DFT (r2SCAN) predicts that N_Si + H near the Si₄O₅N₂/Si(001) interface (2.1 Å from interface 1 on the Si side) (remark: one site in one model; a metastable level in HSE06; the passivant doesn't stay bonded at the defect; includes a wider rearrangement of the stack; its depth differs with its charge; the same calculation in HSE06 missed its lab check) has a transition level above valence band of Si (+2/+1) of 0.00 eV.
binary-encounter-Bethe (BEB) theory on G0W0 levels//ωB97X-D3(BJ) predicts that gaseous Pd(NH2)(hfac) (name: amido(hexafluoroacetylacetonato)palladium) (remark: not checked against measurements) has a peak total electron-impact ionization cross section of 26.8 Å² and an electron energy at the peak of the ionization cross section of 100 eV.
DFT-PBEsol predicts that Pca21-phase HfO₂ with strontium on 3.12% of its cation sites, 1.56% of its O sites vacant to compensate and a further 1.56% vacant without compensation (stress-free, one SQS (Hf₃₁SrO₆₂), homogeneous switching, polar layers become spacers and spacers become polar) (remark: not checked against measurements; another path to the same state is lower) has a switching barrier of 100.9 meV per formula unit.
rev-vdW-DF2 with spin-orbit coupling gives a bilayer of SnSSe (S-Sn-Se from the bottom) in AbC AcB stacking (anion positions in capital letters, lowest atomic plane first) (remark: not checked against measurements) a valence band maximum relative to the vacuum above (at Γ) of -5.797 eV, a share of the valence band maximum on layer 1 from the bottom of 99 %, a share of the valence band maximum on layer 2 from the bottom of 1 %, a conduction band minimum relative to the vacuum above (at M) of -5.358 eV, a share of the conduction band minimum on layer 1 from the bottom of 14 % and a share of the conduction band minimum on layer 2 from the bottom of 86 %.
r2SCAN on PBEsol geometries predicts that randomly distributed S_Cu substitutional defects in Cu in Fm3̄m (N_defects/N_sites = 5.8/100) has a density of states at the Fermi level of 0.27 states/(eV atom).
ωB97M-V/C-PCM//B3LYP-D4 gives OH⁻-mediated Si–O bond breaking with N(CH₃)₄⁺ participation in the SiO₂ model compound Si(OSiH₃)(OH)F-OSiH₃ in water (microsolvated by 3 additional H2O, c(preassociated etchant) = 1 mol/L, associative path) (remark: this method missed its lab check) a Gibbs energy barrier at 25 °C (largest rise from the reactants or any minimum reached first) of 52.8 kJ/mol and a log10 of the Eyring rate per bond in s⁻¹ (25 °C, 1 mol/L of preassociated etchant) of 3.5.
BEEF-vdW + harmonic transition-state theory on rescaled rev-vdW-DF2 geometries and vibrations predicts that outward migration of fluorine at the Si/Ti-terminated (0001) surface of Ti₅Si₃ (θ_F = 10.4 nm⁻² (5 atoms/cell), least-bound atom, IS: lowest minimum at depth 2.15–4.3 Å, FS: lowest subsurface minimum at depth ≤ 2.15 Å, rest of the adlayer still adsorbed) (remark: not checked against measurements) has a log10 of the rate constant in s⁻¹ (200 °C) of 1.9, a log10 of the rate constant in s⁻¹ (300 °C) of 3.8 and a log10 of the rate constant in s⁻¹ (400 °C) of 5.1.
rev-vdW-DF2 predicts that the transition state for S diffusion into Pd(100) (sulfur coverage 1.6 nm⁻², connecting the most favorable sites on the surface and at most 2.15 Å beneath it) (remark: the saddle leads back to the surface on both sides, so it isn't this hop's and may be wrong) has a strain energy of the host lattice of 0.08 eV.